{"compound": "MgCoO3", "space_group": "R-3", "system": "N_O center, 1 of 24 replaced", "method": "DFT-r2SCAN", "cell parameter a [angstrom]": 4.885, "cell length c [angstrom]": 13.59, "relative change in volume per atom [%]": 0.691}